DFT results

Compound, Space group, System, Functional, Vibrational energy ħω of B in the fixed host (lowest of three modes) [meV], Vibrational energy ħω of B in the fixed host (middle of three modes) [meV], Vibrational energy ħω of B in the fixed host (highest of three modes) [meV]
AlTiN2, "I41/amd, No. 141", "B_i defect, ground-state configuration, B adjacent to 3 N and 1 Al", DFT-r2SCAN, 98, 100, 107